formula; system; theory; remark; ∫(ρ↑ − ρ↓) dV over the atom's Voronoi cell [electrons]
m-hafnium oxide; tin–oxygen defect pair (Sn_Hf–O_i), charge -1, spin 1/2, about C1 symmetry, nucleus: Hf with 8 O at 2.06 to 2.32 Å, 2.1 Å from the atom with the most spin; PBEsol on HSE06 geometries; this charge is never the stable one; -0.011
3C-silicon carbide; manganese at the silicon position (MnSi), 3C polytype, charge -1, spin 2, about Cs symmetry, nucleus: Si with 4 C at 1.86 to 1.90 Å, 3.07 Å from the atom with the most spin, mean of 4 alike, the higher in isotropic coupling's size of 2 such; DD-PBE0 on HSE06 geometries; -; 0.018